Computed values

1. Ga4P3N in P-43m: r2SCAN (remark: doubtful: it includes the strain energy of another functional's geometry) mixing energy relative to GaP and GaN in the F-43m structure 166.7 meV atom⁻¹
2. Ga4PN3 in P-43m: r2SCAN (remark: doubtful: it includes the strain energy of another functional's geometry) mixing energy relative to GaP and GaN in the F-43m structure 218.0 meV atom⁻¹